formula  space group  theory  remark  result
Sn3SiO8  No. 143  r²SCAN  -  largest normal-mode wavenumber at the simulation cell's Brillouin-zone center 1098 1/cm
CaPd2Pb  Immm  MACE-MPA-0 (machine-learned potential)  -  largest normal-mode wavenumber at the simulation cell's Brillouin-zone center 188.1 1/cm
SrScInO4  Cmc21  r²SCAN  -  largest normal-mode wavenumber at the simulation cell's Brillouin-zone center 657.1 1/cm; ΔE_mix vs. Cmcm SrSc2O4 and Cmcm SrIn2O4 14.48 meV/atom
delafossite InCuO2  R-3m  r²SCAN  -  largest normal-mode wavenumber at the simulation cell's Brillouin-zone center 671.4 1/cm
Al2Ga2N3P  No. 8  PBEsol  -  largest normal-mode wavenumber at the simulation cell's Brillouin-zone center 620.2 1/cm; ΔE_mix vs. Cm Ga4N3P and Cm Al4N3P -30.40 meV/atom
wurtzite GaAs  P63mc  PET-OMat-S (machine-learned potential)  -  largest normal-mode wavenumber at the simulation cell's Brillouin-zone center 251.9 1/cm
Hf2ZrSnSe2S6  No. 8  r²SCAN+rVV10  -  largest normal-mode wavenumber at the simulation cell's Brillouin-zone center 322.7 1/cm; ΔE_mix vs. C2/m Hf2ZrSnSe8 and C2/m Hf2ZrSnS8 3.454 meV/atom
PbSn3Te3Se  No. 38  SG4  doubtful: the cells may differ in a second way, such as a distortion that only some of them made, so their differences needn't come from the stated change  largest normal-mode wavenumber at the simulation cell's Brillouin-zone center 128.7 1/cm